First-principles data

compound  system  method  remark  Bader charge of Ru (ground state) [e]  Bader charge of Ru (with the core hole, counting its charge) [e]
bare Ru(0001)  surface Ru atom (bonded to H and 9 Ru; level with the adsorbate-free surface's top heavy atom; one of 2 alike) beside intact adsorbed Mo(NMe2)4, coverage 0.99 per nm²  r2SCAN on r2SCAN+rVV10 geometries  -  -0.02  -0.29
bare RuAl(110)  surface Ru atom (bonded to H, 6 Al and 4 Ru, and to 2 Si of the adsorbate; 0.2 Å above the adsorbate-free surface's top heavy atom) beside reacted trisilylamine (split into H4NSi3 (on Al and Ru) and 5 × H (on Ru)), coverage 1.00 per nm²  r2SCAN on r2SCAN+rVV10 geometries  other products may be lower  -1.56  -1.48